Simulation summary

| Crystal | Symmetry | Case | Method | Remark | Result |
|---|---|---|---|---|---|
| a-SiO2 with one OH per six Si and one extra Al atom | - | net charge +1, mean of the cells | DFT-r2SCAN | the glass is a bond-switching model | Bader charge of Al at the transition state of migration 1.94 e; total spin moment at the transition state (TS) of the hop 0 μB; shortest interatomic distance to Al at the migration transition state 1.69 Å; glass strain energy at the top of the migration barrier 5.35 eV |
| bare RuAl (110) substrate | - | surface Al atom (bonded to 6 Ru and Al, and to O of the adsorbate; 0.1 Å above the adsorbate-free surface's top heavy atom) beside intact adsorbed Ti(OMe)4, surface coverage 1.00 nm⁻² | r²SCAN on r²SCAN+rVV10 geometries | - | Bader charge on Al in the ground state 2.00 e; Al Bader charge (core-hole state, incl. hole charge) 0.79 e |
| Si(100)-(2×1):Cl with Cl–Si–Si–Cl dimers | - | Al atom (in C4H10AlO; bonded to O and C, and to Cl of the surface) of reacted AlMe2(OiPr) (split into C4H10AlClO (with Cl from the slab, with no bond to the surface) and CH3 (on Si)), surface coverage 0.85 nm⁻² | r²SCAN on r²SCAN+rVV10 geometries | other products may be lower | Bader charge on Al in the ground state 2.33 e; Al Bader charge (core-hole state, incl. hole charge) 2.48 e; adsorbate's uptake of Bader electrons in response to core ionisation (overstates the charge transfer) 0.33 |
| pristine (0001) facet of α-phase Al2O3 | - | surface Al atom (bonded to 5 O; 1.5 Å below the adsorbate-free surface's top heavy atom; one of 2 alike) beside reacted SiHCl3 (split into Cl2HSi (on Al and O) and Cl (on Al)), surface coverage 0.73 nm⁻² | r²SCAN on r²SCAN+rVV10 geometries | other products may be lower | Bader charge on Al in the ground state 2.50 e; Al Bader charge (core-hole state, incl. hole charge) 2.96 e |
| adsorbate-free Al(111) | - | surface Al atom (bonded to 6 Al, and to Cl of the adsorbate; 0.4 Å above the adsorbate-free surface's top heavy atom) beside reacted SiCl4 (split into Cl3Si (on Al) and Cl (on Al)), surface coverage 0.91 nm⁻² | r²SCAN on r²SCAN+rVV10 geometries | other products may be lower | Bader charge on Al in the ground state 0.81 e; Al Bader charge (core-hole state, incl. hole charge) -0.42 e |
| OH-terminated α-cristobalite SiO2(101) bearing 4.9 single Si–OH groups per square nanometer | - | Al atom (bonded to Cl, and to O of the surface) of intact adsorbed AlCl, surface coverage 0.61 nm⁻² | r²SCAN on r²SCAN+rVV10 geometries | at best metastable, as a reacted form is lower | Bader charge on Al in the ground state 0.99 e; Al Bader charge (core-hole state, incl. hole charge) 1.43 e; adsorbate's uptake of Bader electrons in response to core ionisation (overstates the charge transfer) 0.30 |
| Al interstitial in a-MoN | - | relaxation started from the biggest holes in the network, averaged over sites | DFT-r2SCAN | a learned potential made the glass | net atomic charge of Al from Bader analysis, saddle point of the easiest hop 2.32 e; VB(Al) at the TS of the lowest-Ea hop 4.8 Å3; magnetic moment of Al at the easiest hop's saddle 0.0 μB; nearest-neighbor distance of Al at the saddle point of the lowest-barrier hop 1.83 Å |
| bare NiAl (110) substrate | - | surface Al atom (bonded to 6 Ni and 4 Al, and to O of the adsorbate; 0.1 Å above the adsorbate-free surface's top heavy atom; one of 2 alike) beside intact adsorbed CF3COOH, surface coverage 1.08 nm⁻² | r²SCAN on r²SCAN+rVV10 geometries | - | Bader charge on Al in the ground state 1.89 e; Al Bader charge (core-hole state, incl. hole charge) 0.60 e; full span of initial-state Al 2p3/2 XPS shifts within the set of like atoms (highest − lowest) 0.27 eV |
| (2×2)-O/Ru(0001) (0.25 ML, hcp hollow) | - | Al atom (bonded to 2 C, and to O and Ru of the surface) of intact adsorbed AlHMe2, surface coverage 0.99 nm⁻² | r²SCAN on r²SCAN+rVV10 geometries | partly dissociated, with a bond stretched by over 18%; at best metastable, as a reacted form is lower | Bader charge on Al in the ground state 2.28 e; Al Bader charge (core-hole state, incl. hole charge) 2.23 e; adsorbate's uptake of Bader electrons in response to core ionisation (overstates the charge transfer) 0.66 |
| AlN(0001), with three F for every four top Al atoms | - | surface Al atom (bonded to F and 3 N; 1.8 Å below the adsorbate-free surface's top heavy atom; Al-F 1.80 Å, Al-N 1.88 Å) beside reacted HCl (split into Cl (on Al) and H (on F)), coverage 1.00 per nm² | r²SCAN on r²SCAN+rVV10 geometries | the slab has an unscreened polarization field; other products may be lower | Bader charge on Al in the ground state 2.43 e; Al Bader charge (core-hole state, incl. hole charge) 2.75 e |
| InGaZnO4 | P2/m | Al on Zn's site, Ga and Zn ordered in rows, charge +1, atom: Al with 5 O at 1.79 to 2.24 Å, part of the defect | DFT-r2SCAN | - | ground-state Bader charge of Al 2.50 e |
| Al atom occupying an Ta site in amorphous Ru50Ta50 | - | arithmetic mean over sites | DFT-r2SCAN | a learned potential made the glass | Bader charge on the Al atom 1.38 e; V_Bader(Al) 8.8 Å3; Al magmom 0.0 μB; separation of the aluminum atom from its closest neighbor 2.63 Å |
| Al interstitial in a-Ru80P20 | - | relaxation started from the biggest holes in the network, averaged over sites | DFT-r2SCAN | a learned potential made the glass | net atomic charge of Al from Bader analysis, saddle point of the easiest hop 2.09 e; VB(Al) at the TS of the lowest-Ea hop 5.0 Å3; magnetic moment of Al at the easiest hop's saddle 0.0 μB; nearest-neighbor distance of Al at the saddle point of the lowest-barrier hop 2.35 Å |
| amorphous Al2O3 layer between (001)-oriented TiN electrodes | - | Al atom (bonded to 5 O at 1.80 to 2.06 Å and 1 N at 2.06 Å; 2.1 Å into the amorphous Al2O3 from the electrode's outer plane) in a stack | DFT-r2SCAN | one small model of the interface; the stack has a lower, rebuilt form | Bader charge on Al in the ground state 2.59 e; core-hole-induced increase in on-site electron occupation for bands within about 1 eV of EF 0.03 |
| NiSi | Pnma | Al hopping between interstitial positions, c > a > b | DFT-r2SCAN | - | Bader charge on Al in the most stable configuration 2.12 e; μ(Al) in the lowest-energy state 0.0 μB; defect relaxation volume in the ground state 20.4 Å3; shortest Al-Ni distance in the lowest-energy state 2.37 Å; shortest Al-Si distance in the lowest-energy state 2.45 Å |
| isolated Al atom on defective free-standing ML 1H-WS2 (one V_S, upper S sublayer) | - | at the site where it settles coming from above | r²SCAN+rVV10 | - | Bader charge on the Al atom 0.95 e; m_Hirshfeld(Al) 0.91 μB; total magnetic moment 3 μB; shortest Al-W distance 2.73 Å |
| a-Al2O3 with Pt(111) top and bottom electrodes | - | Al atom (bonded to 6 O at 1.79 to 2.27 Å; 3.9 Å into the amorphous Al2O3 from the electrode's outer plane) in a stack | DFT-r2SCAN | one small model of the interface | Bader charge on Al in the ground state 2.60 e; core-hole-induced increase in on-site electron occupation for bands within about 1 eV of EF 0.00 |
| adsorbate-free Cu(111) | - | Al atom (bonded to Cl, and to 3 Cu of the surface) of intact adsorbed AlCl, surface coverage 1.14 nm⁻² | r²SCAN on r²SCAN+rVV10 geometries | - | Bader charge on Al in the ground state 1.69 e; Al Bader charge (core-hole state, incl. hole charge) 0.78 e; adsorbate's uptake of Bader electrons in response to core ionisation (overstates the charge transfer) 1.79 |
| amorphous Al2O3 between TaN(001) electrodes with 4.8 more O per nm² | - | Al atom (bonded to 4 O at 1.74 to 1.79 Å; 3.6 Å into the amorphous Al2O3 from the electrode's outer plane) in a stack | DFT-r2SCAN | one small model of the interface; the stack has a lower, rebuilt form | Bader charge on Al in the ground state 2.58 e; core-hole-induced increase in on-site electron occupation for bands within about 1 eV of EF 0.00 |